{"compound": "BAs", "space_group": "P63mc", "system": "(11-20) surface", "method": "r²SCAN", "valence band maximum below the vacuum level [eV]": 5.3}
{"compound": "Li2CaHf2N4", "space_group": "R-3m", "system": "neutral N vacancy", "method": "r²SCAN", "net moment change per monovacancy (ΔM_vac) [μ_B]": 0.00}
{"compound": "Zn15Pb2Ge13Si2As32", "space_group": "P-4", "method": "HSE", "ΔH_f [eV/atom]": -0.2}
{"compound": "MnFeSi", "space_group": "P-62m", "system": "(10-11) surface", "method": "r²SCAN", "specific surface energy [J/m2]": 2.1}
{"compound": "GeAs2Se4", "space_group": "P42/m", "method": "r2SCAN+rVV10", "calculated density [g/cc]": 4.37, "signed distance to the hull of all other phases (positive above) [meV atom⁻¹]": 16, "cohesive energy per atom [eV/atom]": 3.18}
{"compound": "CsSrSb", "space_group": "P4/nmm", "system": "(001) surface", "method": "HSE06, as a correction to r2SCAN+rVV10", "HSE06-calculated ionization energy (IE) [eV]": 2.68, "depth of the HSE06 conduction band edge below the vacuum level at the most stable surface [eV]": 0.51}
{"compound": "ordered Mg0.25Hg0.75S", "space_group": "I-42m", "method": "r²SCAN", "calculated smallest direct gap [eV]": 0.77}
{"compound": "SrMo2O7", "space_group": "P-1", "method": "r²SCAN", "shear modulus of elasticity [GPa]": 32, "modulus of elasticity [GPa]": 78}
{"compound": "Be2Si2C3", "space_group": "P-4m2", "method": "r²SCAN", "calculated density [g/cc]": 2.98, "signed distance to the hull of all other phases (positive above) [meV atom⁻¹]": 27, "cohesive energy per atom [eV/atom]": 5.95}
{"compound": "Ti3AlSnB3", "space_group": "P-6m2", "method": "r²SCAN", "⟨γ⟩_Wulff [J/m2]": 1.31, "area fraction of the dominant facet family in the Wulff shape [%]": 58, "flatness of the equilibrium crystal habit": 2.69, "elongation of the equilibrium crystal habit": 1, "sphericity of the Wulff shape": 0.77, "formation energy E_f of 5 nm NPs [eV/atom]": -0.571}
{"compound": "CaPb2MgO6", "space_group": "R3", "method": "r²SCAN", "ΔH_f [eV/atom]": -1.9}
{"compound": "Zr8Ru7OsTe8", "space_group": "F-43m", "system": "(110) face", "method": "RPBE", "RPBE-calculated carbon adsorption energy ΔE_C* [eV]": 2.44}
{"compound": "Mg3Nb6O11", "space_group": "P-3m1", "method": "r2SCAN+rVV10", "calculated density [g/cc]": 5.70, "signed distance to the hull of all other phases (positive above) [meV atom⁻¹]": -10, "cohesive energy per atom [eV/atom]": 6.60}
{"compound": "copper aluminum oxide (CuAlO2)", "space_group": "Pna21", "method": "r²SCAN", "shear modulus of elasticity [GPa]": 44, "modulus of elasticity [GPa]": 117}
{"compound": "Cd14AuScZr2Ti14O48", "space_group": "R3", "method": "r²SCAN", "remark": "with spin-orbit coupling", "signed distance to the hull of all other phases (positive above) [meV atom⁻¹]": 41}
{"compound": "W3C2", "space_group": "P31m", "method": "r²SCAN", "net magnetization [Bohr magnetons per atom]": 0.0}
{"compound": "CsZr6Se8", "space_group": "P-3", "method": "r²SCAN", "calculated density [g/cc]": 6.05, "signed distance to the hull of all other phases (positive above) [meV atom⁻¹]": 23, "cohesive energy per atom [eV/atom]": 5.25, "Fermi-level density of states [per eV per atom]": 0.47}
{"compound": "NaY2S3", "space_group": "P-3m1", "method": "GGA-PBEsol", "V/N [Å³ per atom]": 21}
{"compound": "Be20PoS19", "space_group": "I-4", "method": "r²SCAN", "calculated VBM–CBM gap [eV]": 3.0}
{"compound": "vanadium oxytrifluoride (VOF3)", "space_group": "Imm2", "method": "r2SCAN+rVV10", "bulk modulus [GPa]": 31}
{"compound": "ordered BaZr0.75Ti0.25O3", "space_group": "P4/mmm", "method": "HSE", "V/N [Å³ per atom]": 14}
{"compound": "Cu2HfI6", "space_group": "P1", "method": "r2SCAN+D4", "bulk modulus [GPa]": 13}
{"compound": "Gd3NTe3", "space_group": "Cmce", "method": "r2SCAN+rVV10", "bulk modulus [GPa]": 60}
{"compound": "GaSn2Sb", "space_group": "I-42d", "method": "r2SCAN+rVV10", "elongation of the equilibrium crystal habit": 1, "flatness of the equilibrium crystal habit": 1.02, "⟨γ⟩_Wulff [J/m2]": 0.65, "formation energy E_f of 5 nm NPs [eV/atom]": 0.145, "sphericity of the Wulff shape": 0.94, "contribution of {001} to the surface area of the equilibrium crystal shape (ECS) [%]": 4}